DFT results

- Be [P63/mmc], under 5 GPa: PBE+D3 resistivity times mean free path, ρλ (along c) 24.81 10⁻¹⁶ Ω m²
- intermetallic MoRu5 [P-6m2]: r²SCAN resistivity times mean free path, ρλ (along c) 5.809 10⁻¹⁶ Ω m²